| crystal | space group | case | functional | remark | highest-frequency Γ mode without LO–TO splitting [cm-1] |
|---|---|---|---|---|---|
| RbCsSc2Se4 | P-6m2 | - | r²SCAN | without LO-TO splitting | 289 |
| BaSrMgB2S6 | Cm | -2% biaxial strain in the (100) plane | r²SCAN | without LO-TO splitting | 872 |
| AlB6N4P3 | R3m | - | r²SCAN | without LO-TO splitting | 1149 |
| TiNbPd2 | P4/mmm | - | GGA-PBEsol | without LO-TO splitting | 267 |
| Tl2Ga2S3Te | P3m1 | at 2 GPa | LDA | without LO-TO splitting | 289 |
| In6As5N | P31m | +1% biaxial strain in the (10-10) plane | BEEF-vdW | without LO-TO splitting | 429 |
| K2AuCuS2 | C2/m | on the lattice of K2AuCuSe2 | r²SCAN | without LO-TO splitting | 382 |
| LaHBrI | R3m | at 1.5 GPa | HSE06+D3 | without LO-TO splitting | 1004 |
| L10 MnNi | P4/mmm | - | GGA-PBEsol | without LO-TO splitting | 256 |
| BeZn4S4Te | R3m | - | PET-MAD-S 1.6 (machine-learned potential) | without LO-TO splitting | 603 |
| Cd5SSe4 | I-4m2 | - | PET-MAD-S 1.6 (machine-learned potential) | without LO-TO splitting | 258 |
| Cd2HgS2Te | Imm2 | -1.5% biaxial strain in the (010) plane | r²SCAN | without LO-TO splitting | 278 |